We ran r²SCAN on Mo3IrPtAl3 in No. 143 (P3-type order, 50% pairs of dissimilar atoms) and found that its density of states within about 0.4 eV of the Fermi level is 0.759 states/eV per atom and its energy relative to the R3 order is -4.301 meV/atom.

We ran AM05 on Sr4Al2C in I41/amd (on the lattice of Sr4In2C) and found that its density of states within about 0.4 eV of the Fermi level is 0.913 states/eV per atom.

When Nb4Co3Ni3Cu2 in No. 6 is calculated with HSE (remark: doubtful: the cells may differ in a second way, such as a distortion that only some of them made, so their differences needn't come from the stated change), the density of states within about 0.4 eV of the Fermi level is 0.786 states/eV per atom.

When ReSn3S2Se6 in No. 156 is calculated with r2SCAN+rVV10 (remark: doubtful: the average over energy may be far from the value at the Fermi level itself, and can even change the other way), the density of states within about 0.4 eV of the Fermi level is 0.276 states/eV per atom.

When Co3Au3Sn2 in Pm (+2% uniaxial strain along [010], other dimensions held) is calculated with r²SCAN, the density of states within about 0.4 eV of the Fermi level is 0.562 states/eV per atom and the largest spin moment on one atom is 1.735 μB.

We ran GGA-PBEsol on CdCu7S5Se3 in No. 156 and found that its density of states within about 0.4 eV of the Fermi level is 0.716 states/eV per atom.

When Sc8In2AlGa in No. 44 (biaxial ε∥ = +3%, (100) plane) is calculated with GGA-PBEsol, the density of states within about 0.4 eV of the Fermi level is 1.164 states/eV per atom, the energy relative to the unstrained cell is 14.32 meV/atom and the mean in-plane stress, positive in tension is 3.281 GPa.

We ran rVV10 on TaNbS4 in P-3m1 (+2% biaxial strain in the (0001) plane) and found that its density of states within about 0.4 eV of the Fermi level is 0.726 states/eV per atom, its energy relative to the unstrained cell is 11.66 meV/atom and its mean in-plane stress, positive in tension is 4.399 GPa.

We ran rVV10 on C10H10CuN2S8 in No. 2 and found that its density of states within about 0.4 eV of the Fermi level is 0.166 states/eV per atom.

We ran GGA-PBEsol on CoPt12Li3 in No. 123 and found that its density of states within about 0.4 eV of the Fermi level is 0.781 states/eV per atom, its spin polarisation near the Fermi level is -19.08 % and its largest spin moment on one atom is 1.947 μB.

We ran vdW-DF-C09 on CoNiSi in No. 62 (at 5 GPa) and found that its density of states within about 0.4 eV of the Fermi level is 0.768 states/eV per atom.

When VWS2Se2 in P-3m1 is calculated with HLE17, the density of states within about 0.4 eV of the Fermi level is 0.156 states/eV per atom, the spin polarisation near the Fermi level is 60.51 % and the largest spin moment on one atom is 1.525 μB.